Compound & Space group & Method & Result \\
\hline
Y2Rh3Zn & R-3m & PBEsol & elastic stiffness coefficient c33 245.8 GPa; elastic stiffness coefficient c44 34.66 GPa; isotropically averaged Drude plasma energy 4.065 eV; ab-plane unscreened plasma frequency 3.806 eV; c-axis Drude plasma frequency 4.538 eV; directionally averaged resistivity–mean free path product 13.30 10⁻¹⁶ Ω m² \\
CsNa2BiBr6 & R3 & MN15-L & calculated lowest direct bandgap 4.130 eV \\
RbBaAgVSe4 & I-4 & HSE06 & net magnetization 0.12 Bohr magnetons per atom \\
V3Re5 & P4/mmm & r2SCAN+rVV10+SOC & N(E) within ~0.2 eV of E_F 0.707 states/eV per atom \\